DFT results

Mo2Mn3Si [P63/mmc], (10-11) surface | r2SCAN+rVV10 | E_surf: 2.75 J/m^2
CaNbO3 [Pnma], (112) surface | DFT (r2SCAN) | E_surf: 1.43 J/m^2
LaLi6As3(01-15) surface [R3m] | DFT (r2SCAN) | E_surf: 0.70 J/m^2
V2P [Amm2], (071) surface | DFT (r2SCAN) | E_surf: 2.17 J/m^2
Fe2P-type Pt2Ge(20-21) surface | DFT (r2SCAN) | E_surf: 1.24 J/m^2
Co4Fe3(3-1-21) surface [R3] | DFT (r2SCAN) | E_surf: 2.21 J/m^2
RuFeY(001) surface [Imma] | DFT (r2SCAN) | E_surf: 1.83 J/m^2
Fe3VScLu(10-13) surface [P63mc] | DFT (r2SCAN) | E_surf: 1.94 J/m^2
SnMn4Te2(211) surface [I4/mmm] | r2SCAN+rVV10 | E_surf: 0.99 J/m^2
LiFe4N4 [P-43m], (100) surface | DFT (r2SCAN) | E_surf: 1.02 J/m^2
TiMn2Ge(111) surface [Fm-3m] | r2SCAN+rVV10 | E_surf: 2.10 J/m^2
indium(III) fluoride(02-21) surface [R-3c] | DFT (r2SCAN) | E_surf: 0.78 J/m^2
In2GePo(001) surface [I-42d] | r2SCAN+rVV10 | E_surf: 0.65 J/m^2
FeWBr3Cl3 [Pmma], (001) surface | r2SCAN+U+rVV10 (remark: perhaps lowered by a distortion) | E_surf: 0.12 J/m^2
InZnV6(111) surface [P4/mmm] | DFT (r2SCAN) | E_surf: 2.19 J/m^2
RhRu3(0001) surface [P63/mmc] | DFT (PBEsol) | E_surf: 2.49 J/m^2
Be5Te3Se2 [I-4m2], (100) surface | DFT (r2SCAN) | E_surf: 0.43 J/m^2
RhFe3Ge4(11-23) surface [R3] | DFT (r2SCAN) | E_surf: 1.14 J/m^2
Fe5Ga2Al [I4/mmm], (112) surface | DFT (r2SCAN) | E_surf: 1.79 J/m^2
GaNaS2(110) surface [I-42d] | DFT (r2SCAN) | E_surf: 0.49 J/m^2
Li3BP2O8(10-1) surface [C2/c] | DFT (r2SCAN) | E_surf: 0.60 J/m^2
Mn2VC(011) surface [Pnma] | DFT (r2SCAN) | E_surf: 2.69 J/m^2
YRhSb [P-62m], (10-10) surface | DFT (r2SCAN) | E_surf: 1.13 J/m^2
Zn4Hf5(101) surface [I4/mmm] | DFT (r2SCAN) | E_surf: 2.10 J/m^2